Computed values

Compound; Symmetry; Case; Functional; Remark; Al 2p core-level shift (CLS) referenced to the ideal bulk crystal [eV]
wurtzite AlN; P63mc; Sn on Al's site, charge +1, atom: Al with 4 N at 1.87 to 1.91 Å, 3.1 Å from the defect; HSE06 ΔSCF on r2SCAN geometries; such values missed their lab check, which had only other elements; 0.53